With r2SCAN meta-GGA, we obtain for a dilute As solute in C40 TaSi2 in P6222 (remark: it replaces Si) a heat of solution at saturation of 0.88 eV and a change of volume of 2.3 Å³ per solute atom.
Calculations on B2 ScIr (100) (a half layer of Sc termination above Ir) with r2SCAN meta-GGA yield a surface energy of 2.5 J/m².
Calculations on the (10-11) surface of NiNb3Se6 in P6322 (ending in Se over Nb, Se, Se, Nb, Se and Ni and, on the other side, ending in Se over Nb, Se, Se, Nb, Se, Se, Nb, Se and Ni) with r2SCAN meta-GGA yield a mean surface energy of 1.07 J/m² and a mean tensile surface stress averaged over directions of 0.3 N/m.
Calculations on a silicon interstitial defect (Siᵢ) in 2H-tungsten diselenide in #194 with HSE06 hybrid DFT (remark: further charges may be stable) yield a transition level above valence band (+2/0) of 0.70 eV, a transition level below conduction band (+2/0) of 0.82 eV, a transition level above valence band (0/-2) of 0.89 eV and a transition level below conduction band (0/-2) of 0.63 eV.